First-principles data

DFT (r2SCAN) predicts that an O atom (bonded to 2 Ga and 2 Zn; 3.95 Å from the defect) at interstitial H (charge -1; as a hydroxyl; nearest metals Ga at 2.3 Å, Zn at 2.4 Å, Ga at 2.6 Å, Ga at 3.1 Å and Zn at 3.2 Å) in amorphous Ga-Zn oxide (Ga:Zn = 5:1) (remark: not checked against measurements; a learned potential made the glass; metals trap two of the electrons; without the cell's charged background, about 0.2 eV higher per unit of positive charge; with the core hole its sign may differ) has an O 1s binding energy shift in the initial-state approximation, relative to the O mean in the pristine film of 0.28 eV and an initial-state contribution to the O 1s binding energy shift, referenced to the same atom with no defect present of -0.12 eV.